First-principles data

Calculations on gaseous PdMe2⁺ (cation of: dimethylpalladium) with ωB97M-V//ωB97X-D3(BJ) yield a ground-state spin multiplicity of 2. Calculations on MeOH adsorbed on a free monolayer of h-BN (molecular adsorption, coverage 0.74 nm⁻²) with RPBE-D3//r2SCAN+rVV10 (remark: not checked against measurements) yield an adsorption energy (negative if bound) of -0.23 eV. Calculations on F on O's site in a stack of orthorhombic Hf0.5Zr0.5O2 between W(001) electrodes with 6.0 more O per nm² (1.9 Å from the outermost atomic plane of the electrode at interface 2, coordinated by 1 Hf and 2 W, 7.5×10¹³ cm⁻²) with HSE (remark: one site in one model; not checked against measurements) yield a formation energy at the electrode's Fermi level (against F2 molecules and O2 molecules) of -0.24 eV. Calculations on the reaction SiF(CH3)2* → Si(CH3)2* + F* on Ru(0001) with harmonic transition-state theory on r2SCAN+rVV10//rev-vdW-DF2 (remark: the same calculation in rev-vdW-DF2 missed its lab check on barriers) yield a log10 of the forward rate constant in s⁻¹ (200 °C) of 3.6, a log10 of the forward rate constant in s⁻¹ (300 °C) of 5.3, a log10 of the forward rate constant in s⁻¹ (400 °C) of 6.4 and a log10 of the backward rate constant in s⁻¹ (300 °C, per site at unit coverages) of 9.8. With r2SCAN + a Boltzmann size-effect model, we obtain for hexagonal Au2InGa2 (P6_3/mmc, No. 194) (J ⟂ [-12-10] within the (10-10) surface plane, single crystal, Fuchs-Sondheimer-type diffuse surfaces with p = 0) (remark: not checked against measurements; its bulk resistivity comes from a calculation that missed its lab check) a square-wire resistivity at 295 K (5 nm wide) of 77.2 μΩ cm, a square-wire resistivity at 295 K (10 nm wide) of 48.4 μΩ cm and a square-wire resistivity at 295 K (20 nm wide) of 33.9 μΩ cm. Calculations on the aqueous reaction H3PO4 + H8O12Si4 (SMILES O[Si]1(O)O[Si](O)(O)O[Si](O)(O)O[Si](O)(O)O1) → Si(OH)2(OP(O)(OH)2)(OSi(OH)2(OSi(OH)2(OSi(OH)3))) (un-ionized molecules at 1 M in pure water, without explicit solvation) with ωB97M-V/SMD//B3LYP-D4 (remark: checked against only a few measurements) yield a Gibbs energy of reaction at 25 °C of 1.4 kJ/mol and an electronic energy of reaction of -60.6 kJ/mol. With LAK, we obtain for cubic NbBe2 (Fd-3m, No. 227) (r²SCAN geometry) a ballistic conductance per area (across the (001) plane) of 0.390 ×10¹⁵ S/m², a ballistic conductance per area (across the (110) plane) of 0.398 ×10¹⁵ S/m² and a ballistic conductance per area (across the (111) plane) of 0.389 ×10¹⁵ S/m². With r2SCAN+rVV10//rev-vdW-DF2, we obtain for the reaction SiH2Cl2* → SiH2Cl* + Cl* on Si-terminated Mo5Si3(110) (remark: the same calculation in rev-vdW-DF2 missed its lab check; it probably has a faster way to split) an activation barrier from the adsorbed reactant of 1.18 eV and an energy of the transition state relative to the gas-phase reactant of -0.32 eV. Calculations on the removal of one surface atom as AlBr3(g) on (0001) surface of AlN, three quarters of its topmost aluminum atoms capped by NH2 and the remainder by NH3, after exchanging 3.0 NH2 per square nanometer for bromine (1.00 nm² slab cell) with HSE06//r2SCAN+rVV10 (remark: not checked against measurements; a rebuilt layer, which a real surface needn't reach; an upper bound; the polar slab has an unscreened field) yield a removal energy (at the easiest site found, with any ligands taken from the surface) of 5.05 eV. With harmonic transition-state theory on r2SCAN+rVV10//rev-vdW-DF2, we obtain for the surface reaction Ti(NH3)Cl4_ads → Ti(NH2)Cl4_ads + H_ads on TiN(100), N/Ti termination (remark: the same calculation in rev-vdW-DF2 missed its lab check on barriers; a much lower path may exist) a log10 of the forward rate constant in s⁻¹ (200 °C) of -5.4, a log10 of the forward rate constant in s⁻¹ (300 °C) of -2.4, a log10 of the forward rate constant in s⁻¹ (400 °C) of -0.2 and a log10 of the backward rate constant in s⁻¹ (300 °C, per site at unit coverages) of 3.2. With r2SCAN+rVV10, we obtain for the band of the antisymmetric deformation of SiH3 bonded to Ge (2 modes per cell) at the reacting site before the step SiH3* → SiH* + H2(g) (at two bonded surface atoms (Ge-SiH3 and Ge-H)) on otherwise H-covered Si(110) (1.3 nm² cell) a harmonic wavenumber of the band's lowest mode of 936 cm-1 and a harmonic wavenumber of the band's highest mode of 945 cm-1. With ωB97X-D3(BJ), we obtain for gaseous Me2NNH2⁺ (doublet, cation of: 1,1-dimethylhydrazine) a zero-point energy of 2.994 eV. Calculations on surface decomposition of SiH2Br* to SiHBr* + H* on the Si termination of TaSi2(10-12) with rev-vdW-DF2 (remark: not checked against measurements; the surface itself rearranges) yield a reaction energy (each species adsorbed separately) of -0.35 eV. Calculations on NiCp2 adsorbed on α-cristobalite SiO2(101) with 4.9 single silanols per nm² (molecular adsorption, coverage 0.61 nm⁻²) with ωB97M-V//r2SCAN+rVV10 (remark: the same calculation in r2SCAN+rVV10 missed its lab check) yield an adsorption energy (negative if bound) of -0.73 eV. Calculations on wurtzite AlN with La on 8.33% of the cation sites ((0001) film at 0% biaxial strain, one quasi-random Al44La4N48 cell, uniform polarization reversal through the layered hexagonal structure) with LDA (remark: not checked against measurements) yield a switching barrier of 421.3 meV per formula unit, an energy of the reversed state relative to the start, with the dopants left in place of 1.0 meV per formula unit and a spontaneous polarization (half the charge switched along c) of 128.2 μC/cm². With HSE, we obtain for near-interfacial V_O defect containing 2 added H atoms, a-HfO2 on a-InGaZn4O7 (within non-crystalline InGaZn4O7, 2.7 Å from interface no. 1) (remark: one site in one model; includes a wider rearrangement of the stack; a lower structure may be missing; the passivant doesn't stay bonded at the defect; not checked against measurements) a passivation reaction energy (negative if exothermic) exchanging atoms with H2 molecules (Fermi level at mid-gap of amorphous InGaZn4O7) of -3.67 eV. With r²SCAN, we obtain for bcc Mo Σ5 (310)[001] symmetrical tilt grain boundary with B impurity (solute coverage of one atom per 0.78 nm²) (remark: not checked against measurements) a free-surface segregation energy from an interstitial site in bulk Mo (negative if bound) (solute at its most stable site on either fracture surface) of -2.98 eV. With HSE, we obtain for a Li atom occupying a Ga lattice site in wurtzite GaN (spin-polarized, total moment 3 μB at charge state +1 and 2 μB at charge state 0) (remark: the same atoms are lower as another defect; the spin is unsure; such energies were too low in their lab check) a vertical emission energy if radiative (electron capture at charge +1) of 2.63 eV and a vertical photoionization energy (hole release from charge +1) of 0.58 eV. Calculations on a B atom occupying a Si lattice site in 4H-SiC (4H phase, 1×10²⁰ cm⁻³ defects on Si h sites, charge state -1, without free-carrier scattering) with PBEsol (partly with r2SCAN force constants) + T-matrix and Boltzmann transport (remark: the same calculation in r2SCAN missed its lab check on dopants that give free carriers; the defect's scattering is probably a little low) yield a mean phonon-defect scattering rate from the force-constant change alone (2 THz) of 0.0090 ns⁻¹, a mean phonon-defect scattering rate from the force-constant change alone (3 THz) of 0.051 ns⁻¹, a mean phonon-defect scattering rate from the force-constant change alone (4 THz) of 0.19 ns⁻¹, a mean phonon-defect scattering rate from the force-constant change alone (6 THz) of 1.3 ns⁻¹, a mean phonon-defect scattering rate from the force-constant change alone (8 THz) of 7.8 ns⁻¹ and a mean phonon-defect scattering rate from the force-constant change alone (12 THz) of 26 ns⁻¹. With transition-state theory on r2SCAN+rVV10, we obtain for a single Al adatom on monolayer MoS2 (remark: this method missed its lab check on barriers; may depend on the cell and k-mesh) a rate per path of hopping in the easiest direction (25 °C) of 2.2e+09 s⁻¹, a rate per path of hopping in the easiest direction (100 °C) of 1.1e+10 s⁻¹, a rate per path of hopping in the easiest direction (250 °C) of 6.4e+10 s⁻¹ and a rate per path of hopping in the easiest direction (400 °C) of 1.7e+11 s⁻¹. Calculations on the reaction [C2H3O2]* + HfCl4 → Cl* + [C2H3O2]HfCl3* at a full inhibitor layer of acetic acid (bound by AcOH + OH* → C2H3O2* + H2O; 6.7 per nm²), less one molecule per cell, on OH-terminated amorphous HfO2 (6.7 OH nm⁻²) (in-plane cell area 1.19 nm²) with HSE06-D3(BJ)//r2SCAN+rVV10 (remark: not checked against measurements; in the adsorbed product the ligand only bridges to the surface; one patch of a glass that a learned potential made) yield a reaction energy (from the separated reactants to the adsorbed products) of -1.51 eV. Calculations on polar orthorhombic (Pca21) HfO2 with Y on 6.25% of the cation sites and Ta on 6.25% of the cation sites (cell and ions relaxed to zero stress, single Hf28Y2Ta2O64 SQS cell) with r2SCAN+rVV10 yield a mean static permittivity (at fixed strain) of 21.6, a static permittivity along the long axis a (at fixed strain) of 19.3, a static permittivity along b (at fixed strain) of 23.6 and a static permittivity along the polar axis c (at fixed strain) of 22.0. Calculations on the gas-phase reaction [WBr5]2 → 2 WBr5 with r2SCAN-D4//PBE0-D3(BJ) (remark: not checked against measurements; a ground state's spin is unsure; spin-orbit coupling is treated only roughly) yield a dissociation enthalpy at 298 K of 49.4 kJ/mol. Calculations on As-for-Si substitution at the Si-terminated CoSi2(111)/Ta-terminated TaN(0001) (WC-type) CSL interface (solute coverage 1 atom per 0.86 nm², 7:12 coincidence cell, 10.9° rotation, TaN strained -2.2% and -2.2%) with r²SCAN (remark: not checked against measurements; an idealized interface, with no sites tried inside the TaN; the conductor would break within itself first) yield a free-surface segregation energy from a substitutional site in bulk CoSi2 (negative if bound) (solute on the TaN fracture surface) of -1.71 eV.